Calculated properties

We ran DFT-HSE06 on a Li–S defect pair ($\mathrm{Li_{Zn}}$–$\mathrm{S_{O}}$) in zincite (ZnO) (remark: Li_Zn probably holds its hole too weakly here) and found that its E$_b$ for ($\mathrm{Li_{Zn}}$–$\mathrm{S_{O}}$)$^{-}$ from $\mathrm{Li_{Zn}}^{-}$ + $\mathrm{S_{O}}^{0}$ (positive means attraction) is 0.04 eV.
When the (100) surface of orthorhombic Na$_2$Mg$_2$NiH$_6$ [Pnma, no. 62] (outermost layer 2 H, subsurface Na, from the bulk band edges) is calculated with DFT-HSE06, the ionization potential is 3.86 eV.
When the (0001) surface of rhombohedral Sr$_3$(AsO$_4$)$_2$ [R$\bar{3}$m, no. 166] (outermost layer Sr, subsurface 3 O) is calculated with DFT-r2SCAN, the surface energy is 0.69 J m-2.
When the (001) surface of triclinic MnMo$_2$F$_{12}$ [P$\bar{1}$, no. 2] (outermost layer F, subsurface F and F) is calculated with r²SCAN+U+rVV10, the surface energy is 0.14 J m-2.
When the (10$\bar{1}$0) surface of hexagonal Rb$_2$Mo$_3$O$_9$(SeO$_3$) [P6$_3$, no. 173] (outermost layer half a plane of O, subsurface half a plane of O and O, from the bulk band edges) is calculated with DFT-HSE06, the ionization potential is 8.08 eV.
When diffusion of Al-site Mg via Al vacancies in corundum Al$_2$O$_3$ (net charge -4) is calculated with RPA+ on r²SCAN's orbitals (remark: 1 of the search's elastic bands or relaxations gave no result, which could hide a lower path; The guest and the vacancy have formal charges of one sign, so they may repel, and be kept together only by the definition; this method missed its lab check), the (0 0 1) in-plane migration barrier is 2.62 eV.
We ran r²SCAN with HSE06 band edges on substitutional S on the P site in orthorhombic CdAsP [I2$_1$2$_1$2$_1$, no. 24] and found that its (+/0) CTL above the VBM is 1.13 eV and its (+/0) CTL below the CBM is 0.02 eV.
We ran DFT-r2SCAN on the (010) surface of paracelsian-type SrGa$_2$Si$_2$O$_8$ (outermost layer O (out of 3 O), subsurface GaSiO$_2$, 2 O (out of 3 O) and O) and found that its surface energy is 1.07 J m-2.